rev-vdW-DF2 predicts that triclinic ZnCdHg<sub>10</sub>Te<sub>12</sub> (P1, No. 1) has a hole mass (harmonic mean over directions) of 0.586 m_e and an energy of mixing from CdHg5Te6 and ZnHg5Te6 in the P1 structure of 0.574 meV/atom.

DFT (PBEsol) predicts that rhombohedral Mg<sub>2</sub>Pt<sub>3</sub>O<sub>8</sub> (R-3m, No. 166) has a hole mass (harmonic mean over directions) of 1.968 m_e, a shear modulus (Hill average) of 43.06 GPa, a Young's modulus (Hill average) of 117.2 GPa, an elastic constant C11 of 250.7 GPa and an elastic constant C12 of 103.4 GPa.

DFT (PBEsol) predicts that tetragonal Rb<sub>4</sub>PdPtCl<sub>8</sub> (I4/mmm, No. 139) (remark: doubtful) has a hole mass (harmonic mean over directions) of 6.013 m_e.

PBE+D3(BJ) predicts that a two-dimensional crystal of bismuthinite (Bi<sub>2</sub>S<sub>3</sub>) (Pnma, No. 62) (2 layers thick) has a hole mass (harmonic mean over directions) of 3.910 m_e.

DFT (PBE) predicts that trigonal MgZn<sub>2</sub>S<sub>2</sub>Se (P3m1, No. 156) has a hole mass (harmonic mean over directions) of 0.491 m_e, a shear modulus (Hill average) of 25.05 GPa, a Young's modulus (Hill average) of 65.92 GPa, an elastic constant C11 of 98.72 GPa and an elastic constant C12 of 41.05 GPa.

DFT (r2SCAN) predicts that orthorhombic ScIn<sub>2</sub>AlN<sub>4</sub> (Pmmm, No. 47) (remark: doubtful) has a hole mass (harmonic mean over directions) of 0.520 m_e.

DFT (PBE) predicts that rhombohedral SrPbF<sub>4</sub> (R-3m, No. 166) has a hole mass (harmonic mean over directions) of 4.793 m_e.

BLYP predicts that SrPbLa4O8 (Amm2) has a hole mass (harmonic mean over directions) of 3.284 m_e.

PBE+D3(BJ) predicts that Ti3SnSi4S16 (I-4m2) has a hole mass (harmonic mean over directions) of 1.097 m_e and a highest zone-centre vibration of the computed cell of 602.9 cm⁻¹.

PBE+D3(BJ) gives tetragonal ordered AuBr<sub>0.5</sub>Cl<sub>0.5</sub> (I-4m2, No. 119) a hole mass (harmonic mean over directions) of 0.394 m_e, a shear modulus (Hill average) of 3.05 GPa, a Young's modulus (Hill average) of 8.70 GPa, a highest zone-centre vibration of the computed cell of 303.7 cm⁻¹, an energy of mixing from AuCl and AuBr in the I41/amd structure of -0.049 meV/atom and a Poisson's ratio (Hill average) of 0.424.

mBJ predicts that orthorhombic HfSiTe<sub>4</sub> (Cmc2<sub>1</sub>, No. 36) has a hole mass (harmonic mean over directions) of 0.591 m_e.

DFT (PBE) predicts that monoclinic InSc<sub>3</sub>Al<sub>2</sub>N<sub>6</sub> (Cm, No. 8) (remark: doubtful) has a hole mass (harmonic mean over directions) of 4.439 m_e.

PBEsol+D3(BJ) predicts that a two-dimensional crystal of 2H-SnS<sub>2</sub> (P-3m1, No. 164) (3 layers thick) has a hole mass (harmonic mean over directions) of 1.989 m_e.

DFT (PBEsol) predicts that monoclinic Sn<sub>3</sub>PtSe<sub>4</sub>S<sub>4</sub> (C2/m, No. 12) (remark: doubtful: the gap is so narrow that the bands may be inverted) has a hole mass (harmonic mean over directions) of 0.754 m_e.

rev-vdW-DF2 predicts that alpha-PtO<sub>2</sub> (P-3m1, No. 164) has a hole mass (harmonic mean over directions) of 2.329 m_e.

PBE+D3 gives a two-dimensional crystal of trigonal ordered In<sub>0.5</sub>Ga<sub>0.5</sub>S (P-3m1, No. 164) (1L) a hole mass (harmonic mean over directions) of 3.398 m_e.

DFT (PBEsol) predicts that ScGaInN3 (Pm) (remark: doubtful) has a hole mass (harmonic mean over directions) of 0.636 m_e.

PBE+D3(BJ) predicts that monoclinic ordered Hf<sub>0.5</sub>Zr<sub>0.5</sub>Cl<sub>4</sub> (P2, No. 3) (remark: doubtful) has a hole mass (harmonic mean over directions) of 2.041 m_e.

r2SCAN+D3(BJ) gives SeS2 (C2) a hole mass (harmonic mean over directions) of 0.455 m_e.

optB88-vdW gives rucklidgeite (PbBi<sub>2</sub>Te<sub>4</sub>) a hole mass (harmonic mean over directions) of 0.157 m_e.

DFT (PBEsol) predicts that orthorhombic CuAgZn<sub>4</sub>In<sub>2</sub>Se<sub>8</sub> (Amm2, No. 38) has a hole mass (harmonic mean over directions) of 0.114 m_e and an energy of mixing from CuZn2InSe4 and AgZn2InSe4 in the I-42m structure of 3.293 meV/atom.

GLLB-SC gives WMoS2Te2 (Cm) a hole mass (harmonic mean over directions) of 1.462 m_e.

LDA (VWN) predicts that a sheet of 2H-MoTe2 (P63/mmc) (3 layers) (remark: doubtful) has a hole mass (harmonic mean over directions) of 1.932 m_e.

DFT (PBE) predicts that Ga2AlAs2Sb (Imm2) (remark: doubtful: the gap is so narrow that the bands may be inverted) has a hole mass (harmonic mean over directions) of 0.060 m_e.